Calculated properties

According to HLE16, mercury(II) hexafluorosilicate (HgSiF6) (space group No. 148) has a ⟨ε∞⟩ of 2.065, a n_avg (long-wavelength limit, mean over directions) of 1.437 and a refractive index difference ne − no of 0.011.

According to r2SCAN+D3(BJ)-ATM, SbTaO4 (space group No. 36) has a ⟨ε∞⟩ of 5.115 and a n_avg (long-wavelength limit, mean over directions) of 2.262. As measured, SbTaO4 (stibiotantalite, Pna21) has a refractive index of 2.404 (at 589 nm, middle principal value, natural mineral).

According to PBEsol, Sn2TlKBr6 (space group No. 146) has a ⟨ε∞⟩ of 5.586 and a n_avg (long-wavelength limit, mean over directions) of 2.364.

At the PBEsol level, ZnMg3Ge4O12 (space group No. 5) shows a ⟨ε∞⟩ of 3.640 and a n_avg (long-wavelength limit, mean over directions) of 1.908.

At the r2SCAN+D3(BJ)-ATM level, Be3MgH4F4 (space group No. 5) shows a ⟨ε∞⟩ of 2.020 and a n_avg (long-wavelength limit, mean over directions) of 1.421.

According to AK13, Al2Mg2CaN4 (space group No. 8) has a ⟨ε∞⟩ of 4.540 and a n_avg (long-wavelength limit, mean over directions) of 2.131.

At the PBEsol level, CdLiRbSe2 (space group No. 119) shows a ⟨ε∞⟩ of 5.319, a n_avg (long-wavelength limit, mean over directions) of 2.306 and a refractive index difference ne − no of -0.135.

At the AM05 level, Ag4HF3 (space group No. 221) (remark: doubtful: the k-mesh, or the interpolation on it, may be too coarse) shows a ⟨ε∞⟩ of 8.367.